First-principles data

compound & space group & method & result \\
\hline
Er2Co(SO4)2(TeO3)2 & P-1 & r²SCAN+U & nearest neighbours (S–O) 1.47 Å; nearest neighbours (Te–O) 1.88 Å; nearest neighbours (Co–O) 2.06 Å; nearest neighbours (Er–O) 2.22 Å \\
α-mercuric chromate & - & r2SCAN & nearest neighbours (Cr–O) 1.60 Å; nearest neighbours (Hg–O) 2.10 Å \\
triclinic Ba$_{4}$Ge$_{2}$Te$_{5}$Se$_{3}$ & P1 & r²SCAN+rVV10 & nearest neighbours (Ge–Se) 2.35 Å; nearest neighbours (Ge–Te) 2.56 Å; nearest neighbours (Ba–Se) 3.28 Å \\
monoclinic Bi$_{25}$MnO$_{40}$ & C2 & r²SCAN+U & nearest neighbours (Mn–O) 1.69 Å; nearest neighbours (Bi–O) 2.06 Å \\
FeNi2AuN & P4/mmm & r2SCAN & nearest neighbours (Ni–N) 1.92 Å; nearest neighbours (Fe–N) 1.93 Å; nearest neighbours (Fe–Au) 2.71 Å \\
monoclinic IrSn$_{3}$Ge & C2/m & r2SCAN & nearest neighbours (Ir–Ge) 2.48 Å; nearest neighbours (Ir–Sn) 2.71 Å \\
tetragonal RaAl$_{4}$ & I4/mmm & r2SCAN & nearest neighbours (Al–Al) 2.75 Å; nearest neighbours (Ra–Al) 3.57 Å \\
KO3 & I4/mcm & r2SCAN & nearest neighbours (O–O) 1.35 Å; nearest neighbours (K–O) 2.84 Å \\
monoclinic La$_{8}$Ru$_{3}$Rh & Cm & r2SCAN & nearest neighbours (La–Ru) 2.46 Å; nearest neighbours (La–Rh) 2.74 Å \\
trigonal HfNb$_{2}$Te$_{4}$Se$_{2}$ & P3m1 & r²SCAN+rVV10 & nearest neighbours (Hf–Se) 2.69 Å; nearest neighbours (Nb–Te) 2.81 Å \\
tetragonal CuMg$_{6}$ZnO$_{8}$ & P4/mmm & r²SCAN+U & nearest neighbours (Cu–O) 2.05 Å; nearest neighbours (Mg–O) 2.06 Å; nearest neighbours (Zn–O) 2.12 Å \\
orthorhombic BaBi$_{5}$ & Immm & r²SCAN+rVV10 & nearest neighbours (Bi–Bi) 3.05 Å; nearest neighbours (Ba–Bi) 3.56 Å \\
monoclinic Ba$_{2}$B$_{5}$O$_{9}$(OH) & P2$_{1}$/c & r2SCAN & nearest neighbours (H–O) 0.96 Å; nearest neighbours (B–O) 1.33 Å; nearest neighbours (Ba–O) 2.62 Å \\
ScNi2Ge2 & P4/nmm & r2SCAN & nearest neighbours (Ni–Ge) 2.27 Å; nearest neighbours (Sc–Ge) 2.96 Å \\
tetragonal RbNaZn$_{2}$F$_{6}$ & P4/mmm & r2SCAN & nearest neighbours (Zn–F) 1.98 Å; nearest neighbours (Na–F) 2.78 Å; nearest neighbours (Rb–F) 2.86 Å \\
triclinic Hf$_{2}$ON$_{2}$ & P1 & r2SCAN & nearest neighbours (Hf–N) 2.07 Å; nearest neighbours (Hf–O) 2.11 Å \\
rhombohedral GaPBr & R-3m & r²SCAN+rVV10 & nearest neighbours (P–P) 2.20 Å; nearest neighbours (Ga–Br) 2.27 Å \\
orthorhombic BaPb(SO$_{4}$)$_{2}$ & Pmc2$_{1}$ & r2SCAN & nearest neighbours (S–O) 1.46 Å; nearest neighbours (Pb–O) 2.67 Å; nearest neighbours (Ba–O) 2.73 Å \\
orthorhombic Ba$_{5}$In$_{2}$P$_{6}$ & Pbam & r²SCAN+rVV10 & nearest neighbours (P–P) 2.25 Å; nearest neighbours (In–P) 2.57 Å; nearest neighbours (Ba–P) 3.21 Å \\
C15 HfZn$_{2}$ & Fd-3m & r2SCAN & nearest neighbours (Zn–Zn) 2.58 Å; nearest neighbours (Hf–Zn) 3.02 Å \\
orthorhombic In$_{2}$GaI$_{3}$ & Immm & r²SCAN+rVV10 & nearest neighbours (Ga–I) 3.26 Å; nearest neighbours (In–I) 3.39 Å \\
orthorhombic CoPt$_{2}$Zn$_{8}$ & Immm & r2SCAN & nearest neighbours (Co–Zn) 2.53 Å; nearest neighbours (Pt–Zn) 2.58 Å; nearest neighbours (Zn–Zn) 2.58 Å \\
Mn3W(PO4)6 & R3 & r²SCAN+U & nearest neighbours (P–O) 1.51 Å; nearest neighbours (Mn–O) 1.87 Å; nearest neighbours (W–O) 1.88 Å \\
In2Ga4Al & Cmmm & r2SCAN & nearest neighbours (Ga–Al) 2.82 Å; nearest neighbours (Ga–Ga) 2.90 Å; nearest neighbours (In–In) 3.02 Å \\